First-principles data

Crystal, Case, Functional, Remark, "log10 of the site-normalized net reaction rate in s⁻¹ at 150 °C, with competing channels neglected", "log10 of the site-normalized net reaction rate in s⁻¹ at 250 °C, with competing channels neglected", "log10 of the site-normalized net reaction rate in s⁻¹ at 350 °C, with competing channels neglected", "log10 of the site-normalized net reaction rate in s⁻¹ at 450 °C, with competing channels neglected"
"amorphous SiO2 with 4.1 OH per nm², carrying the product of O-H* + Mo(PhEt)2 → O-Mo(PhEt)(PhEt·H)*", "reaction Mo(PhEt)(PhEt·H)* + H2 → Mo(PhEt·H)(H2)* + PhEt (with the co-reactant's H-H bond parted), in-plane cell area 1.45 nm², pressure of the gas 10 Pa", transition-state theory on HSE06-D3(BJ)//r²SCAN+rVV10, not checked against measurements; a lower path may exist; a structure isn't fully relaxed; one patch of a glass that a learned potential made; the adsorbed product is no minimum; the precursor's own reaction is doubtful; the slab has a lower form; with estimated vibrations, -16.8, -12.1, -8.9, -6.7